compound & symmetry & case & theory & fundamental gap from one-shot GW on top of r2SCAN with SOC included [eV] & CBM exchange splitting Δex (G₀W₀/r²SCAN + SOC) [eV] & position of the lowest empty d state relative to the CBM from r²SCAN-based G₀W₀ with spin-orbit coupling [eV] \\
\hline
V2SiO4 & Fd-3m & start: r²SCAN & spin-polarised G0W0@r2SCAN (with PBEsol+U's spin-orbit coupling added) & 2.38 & 0.00 & 0.00 \\